Simulation summary

When Rb<sub>2</sub>Ba<sub>2</sub>AsSb [P4mm] is calculated with r²SCAN (remark: doubtful), the directional harmonic mean hole mass ⟨1/m<sub>h</sub>*⟩⁻¹ is 1.257 m_e.
When SnSb<sub>2</sub>Te<sub>4</sub> [R-3m] is calculated with LDA, the wavenumber of the lowest-lying optical phonon at the Brillouin zone centre (negative if imaginary) is 39.69 1/cm.